DFT results

We ran harmonic transition-state theory on optB88-vdW//rev-vdW-DF2 on Hf(NH<sub>2</sub>)I<sub>3</sub>* → Hf(HI)(NH)I<sub>2</sub>* on Hf/N-terminated HfN(100) (remark: the same calculation in rev-vdW-DF2 missed its lab check on barriers) and found that its log10(k<sub>f</sub>/s⁻¹) at 200 °C is -14.0, its log10(k<sub>f</sub>/s⁻¹) at 300 °C is -9.0, its log10(k<sub>f</sub>/s⁻¹) at 400 °C is -5.5 and its log10 k<sub>r</sub> (s⁻¹) for the reverse reaction at 300 °C is 8.7.